Task: estimate the r2SCAN+rVV10 on rescaled r2SCAN geometries result for bromine trapped by the platinum vacancy in platinum dialuminide (PtAl2) (Fm-3m) (Br next to 8 Al) (remark: not checked against measurements; the lowest interstitial has a host atom off its site, which may take a high barrier to reach; in the undisturbed crystal it would dissolve less, bind to vacancies much more strongly and perhaps move faster).
Answer: binding energy of interstitial Br to the vacancy (positive if they attract, without zero-point energy) 2.38 eV and binding energy of interstitial Br to the vacancy (positive if they attract, with zero-point energy from r2SCAN) 2.38 eV

Task: estimate the r2SCAN+rVV10 on rescaled r2SCAN geometries result for bromine trapped by the nitrogen vacancy in zirconium nitride (ZrN) (Fm-3m) (Br next to 6 Zr and 12 N) (remark: not checked against measurements; the small cell strains the interstitial, raising its energy).
Answer: binding energy of interstitial Br to the vacancy (positive if they attract, without zero-point energy) 5.99 eV and binding energy of interstitial Br to the vacancy (positive if they attract, with zero-point energy from r2SCAN) 5.99 eV